{"compound": "(100) LaPtGa2Al surface", "space_group": "Imm2, orthorhombic", "system": "17.0 Å slab", "method": "r²SCAN+SOC", "remark": "doubtful: it includes the strain energy of another functional's geometry", "surface energy per unit area [J/m²]": 1.35}
{"compound": "(101) PdCo2Ge2 surface", "space_group": "P4/mbm, tetragonal", "system": "8.8 Å slab", "method": "r²SCAN", "remark": "doubtful", "surface energy per unit area [J/m²]": 1.33}
{"compound": "(110) SrLa4Se5 surface", "space_group": "I4/mmm, tetragonal", "system": "12.1 Å slab", "method": "HSE06", "remark": "doubtful: it includes the strain energy of another functional's geometry", "surface energy per unit area [J/m²]": 0.50}
{"compound": "(001) PtNiZn3 surface", "space_group": "C2/c, monoclinic", "system": "8.6 Å slab", "method": "r²SCAN+rVV10", "surface energy per unit area [J/m²]": 1.62}
{"compound": "CuAlSTe", "space_group": "Cc", "system": "(010) surface, 15.9 Å film", "method": "HSE06", "surface energy per unit area [J/m²]": 0.39}
{"compound": "Y2RhSn", "space_group": "P21/m", "system": "(100) surface, 5.8 Å film", "method": "r²SCAN+D3(BJ)", "surface energy per unit area [J/m²]": 1.27}
{"compound": "Ag2Cu3", "space_group": "I4/mmm", "system": "(101) surface, 8.2 Å film", "method": "LDA", "remark": "doubtful: it includes the strain energy of another functional's geometry", "surface energy per unit area [J/m²]": 1.66}
{"compound": "Ti4Nb3", "space_group": "I4/mmm", "system": "(101) surface, 9.7 Å film", "method": "MACE-MPA-0 (machine-learned potential)", "surface energy per unit area [J/m²]": 1.90}
{"compound": "BaTiO3", "space_group": "C2/c", "system": "(001) surface, 8.9 Å film", "method": "HISS", "remark": "doubtful: it includes the strain energy of another functional's geometry", "surface energy per unit area [J/m²]": 0.74}
{"compound": "(10-10) SrSiV2O8 surface", "space_group": "P-3, trigonal", "system": "13.8 Å slab", "method": "PBEsol", "surface energy per unit area [J/m²]": 0.85}
{"compound": "(110) Mg2ZnS2Se surface", "space_group": "Cmc21, orthorhombic", "system": "18.0 Å slab", "method": "HISS", "remark": "doubtful: it includes the strain energy of another functional's geometry", "surface energy per unit area [J/m²]": 0.49}
{"compound": "NbW2Mo", "space_group": "Immm", "system": "(010) surface, 9.0 Å film", "method": "HSE06", "remark": "doubtful: it includes the strain energy of another functional's geometry", "surface energy per unit area [J/m²]": 3.35}
{"compound": "(001) Ti5MnPt6 surface", "space_group": "Immm, orthorhombic", "system": "5.9 Å slab", "method": "BEEF-vdW", "remark": "doubtful: it includes the strain energy of another functional's geometry", "surface energy per unit area [J/m²]": 2.00}
{"compound": "(100) YHf2Zr3N6 surface", "space_group": "C2/m, monoclinic", "system": "13.7 Å slab", "method": "HSE06", "remark": "doubtful: it includes the strain energy of another functional's geometry", "surface energy per unit area [J/m²]": 1.62}
{"compound": "(010) MnFe3Co surface", "space_group": "Imm2, orthorhombic", "system": "5.2 Å slab", "method": "r²SCAN", "remark": "doubtful: it includes the strain energy of another functional's geometry", "surface energy per unit area [J/m²]": 1.39}
{"compound": "YNi2Cu4", "space_group": "I4/mmm", "system": "(101) surface, 11.3 Å film", "method": "r²SCAN", "surface energy per unit area [J/m²]": 1.86}
{"compound": "(100) CaNi2Ga2 surface", "space_group": "I4/mmm, tetragonal", "system": "4.1 Å slab", "method": "MACE-MPA-0 (machine-learned potential)", "surface energy per unit area [J/m²]": 1.01}
{"compound": "(100) Sc5PSe4 surface", "space_group": "I4/m, tetragonal", "system": "4.3 Å slab", "method": "PBEsol", "surface energy per unit area [J/m²]": 0.96}
{"compound": "(101) Hf2Au2In surface", "space_group": "P42/mnm, tetragonal", "system": "10.2 Å slab", "method": "HISS", "remark": "doubtful: it includes the strain energy of another functional's geometry", "surface energy per unit area [J/m²]": 1.62}
{"compound": "(001) NbW6Mo5 surface", "space_group": "Immm, orthorhombic", "system": "13.4 Å slab", "method": "PBEsol", "surface energy per unit area [J/m²]": 3.37}
{"compound": "Li2TlCl3", "space_group": "Immm", "system": "(010) surface, 12.8 Å film", "method": "vdW-DF-C09", "surface energy per unit area [J/m²]": 0.31}
{"compound": "(110) B19 TiPt surface", "space_group": "Pmma, orthorhombic", "system": "4.7 Å slab", "method": "PET-MAD-S 1.6 (machine-learned potential)", "surface energy per unit area [J/m²]": 1.40}
{"compound": "(10-10) CaZnIn surface", "space_group": "P-62m, hexagonal", "system": "6.3 Å slab", "method": "r²SCAN", "surface energy per unit area [J/m²]": 0.89}
{"compound": "CoCu3", "space_group": "C2/m", "system": "(010) surface, 4.9 Å film", "method": "MACE-MPA-0 (machine-learned potential)", "surface energy per unit area [J/m²]": 1.68}